Task: estimate the r²SCAN+rVV10 result for an isolated slab with 6 metal-atom layers built from bulk P42/nmc ZrO₂ in the (101) orientation (indexed on a 3.6 × 3.6 × 5.2 Å cell, bare, doped with 2 Nd for Zr and 1 O vacancy per 45 Å² cell, dopants in the outermost cation layer) (remark: not checked against measurements).
Answer: solution energy (taking up hexagonal Nd2O3 and giving off monoclinic ZrO2) -0.867 eV per Nd and change on doping in the vacuum-level step (face near the dopants minus far face) -0.25 eV